Calculated properties

HSE06, on r2SCAN's cells run on LiScS2 [R-3m] finished: HSE06 gap's change for 1% of stretch in the plane = 98 meV